{"formula": "orthorhombic La₂Ti₂O₇", "sg": "Cmc2₁", "case": "point defect Y_La (7-fold site), substituted fraction x = 1/8", "xc": "DFT (PBE)", "substitutional energy [eV]": -0.16}
{"formula": "CaGe₂", "sg": "P-3m1", "case": "point defect Ti_Ca, substituted fraction x = 1/9", "xc": "DFT (PBE)", "remark": "doubtful", "substitutional energy [eV]": 1.52}
{"formula": "La₃YAs₄", "sg": "I4/mmm", "case": "point defect Sc_Y, substituted fraction x = 1/4", "xc": "DFT (LDA)", "substitutional energy [eV]": 0.90}
{"formula": "Si2GeSn", "sg": "P-4m2", "case": "Al substituting for Si, 1 in 16", "xc": "DFT (PBE)", "remark": "doubtful", "substitutional energy [eV]": 0.13}
{"formula": "GaAl₂N₃", "sg": "P2", "case": "point defect C_N (next to 2 Al and 2 Ga), substituted fraction x = 1/12", "xc": "r²SCAN+D4", "remark": "doubtful: it includes the strain energy of another functional's geometry", "substitutional energy [eV]": 4.50}
{"formula": "ordered Hf₀.₅Ti₀.₅C", "sg": "R-3m", "case": "point defect Zr_Ti, substituted fraction x = 1/7", "xc": "DFT (PBE)", "substitutional energy [eV]": 0.08}
{"formula": "ordered W₀.₅Mo₀.₅S₀.₅Te₁.₅", "sg": "P3m1", "case": "point defect Sc_Mo, substituted fraction x = 1/4", "xc": "vdW-DF-cx", "remark": "doubtful: it includes the strain energy of another functional's geometry", "substitutional energy [eV]": -0.60}
{"formula": "Te", "sg": "P3₁21", "case": "point defect Cl_Te, substituted fraction x = 1/27", "xc": "DFT (PBEsol)", "remark": "doubtful: it includes the strain energy of another functional's geometry", "substitutional energy [eV]": -0.35}